Calculated properties

* AsBaNi₂P [Cmme, orthorhombic], 2/2 superlattice: DFT-PBE average distance d_avg from As to the 4 nearest atoms 2.377 Å